{"compound": "trigonal BaZrP2O8", "space_group": "#164", "method": "HSE06", "computed minimum direct energy gap [eV]": 5.852}
{"compound": "CsLaO2", "space_group": "P63/mmc", "method": "r2SCAN+D4", "computed minimum direct energy gap [eV]": 3.420}